amorphous AlOF model, reaction Al(CH3)* + F* + Al(CH3)3(g) → Al(CH3)2* + AlF(CH3)2(g) at a top Al atom (originally bonded to 4 F and 2 O), in a rebuilt form of the surface, 1.39 nm² cell
functional: HSE06-D3(BJ)//r2SCAN+rVV10
remark: not checked against measurements; a state may be metastable; one site of one small amorphous model
reaction energy of the ligand's uptake: 0.72 eV

pristine β-Ga2O3(010), reaction Ga(acnac)* + Hacnac(g) → Ga(acnac)2* + H* (on O) (acnac = 4-iminopent-2-en-2-olate) at a top Ga atom (originally bonded to 3 O), 1.37 nm² cell
functional: RPBE//r2SCAN+rVV10
remark: not checked against measurements; the surface is metastable, as it has a lower form
reaction energy of the ligand's uptake: -1.47 eV

amorphous AlF3 model, reaction Al* + F* + Ga(NMe2)3(g) → Al(NMe2)* + GaF(NMe2)2(g) at a top Al atom (originally bonded to 5 F), 1.39 nm² cell
functional: HSE06-D3(BJ)//r2SCAN+rVV10
remark: not checked against measurements; one site of one small amorphous model
reaction energy of the ligand's uptake: 0.20 eV

F-covered amorphous Al2O3 (7.2 F atoms/nm²), reaction Al(NMe2)2* + F* + Ga(NMe2)3(g) → Al(NMe2)3* + GaF(NMe2)2(g) at a top Al atom (originally bonded to 2 O and 2 F), 1.11 nm² cell
functional: RPBE//r2SCAN+rVV10
remark: not checked against measurements; a state may be metastable; one patch of a glass that a learned potential made; the surface is metastable, as it has a lower form
reaction energy of the ligand's uptake: 1.04 eV

GaF3(01-12) with one added GaF3 unit, reaction Ga(acac)2* + F* + Hacac(g) → Ga(acac)3* + HF(g) at the added Ga atom (originally bonded to 6 F), 2.01 nm² cell
functional: ωB97M-V//r2SCAN+rVV10
remark: not checked against measurements; a state may be metastable; crowded by its periodic images
reaction energy of the ligand's uptake: 0.33 eV

HfO2(-111) (monoclinic phase, bare surface), reaction Hf(acac)* + Hacac(g) → Hf(acac)2* + H* (on O) at a top Hf atom (originally bonded to 6 O), 1.31 nm² cell
functional: HSE06-D3(BJ)//r2SCAN+rVV10
remark: not checked against measurements; a state may be metastable; crowded by its periodic images
reaction energy of the ligand's uptake: -2.31 eV

α-cristobalite SiO2(101) with 4.9 F per nm², reaction Si* + F* + CH4(g) → Si(CH3)* + HF(g) at a top Si atom (originally bonded to 3 O and 1 F), 1.63 nm² cell
functional: r2SCAN+rVV10
remark: not checked against measurements
reaction energy of the ligand's uptake: 1.43 eV

F-covered amorphous HfO2 (6.7 F atoms/nm²), reaction Hf(OCH3)* + F* + CH3OH(g) → Hf(OCH3)2* + HF(g) at a top Hf atom (originally bonded to 5 F and 1 O), 1.19 nm² cell
functional: ωB97M-V//r2SCAN+rVV10
remark: not checked against measurements; one patch of a glass that a learned potential made; the surface is metastable, as it has a lower form
reaction energy of the ligand's uptake: 0.01 eV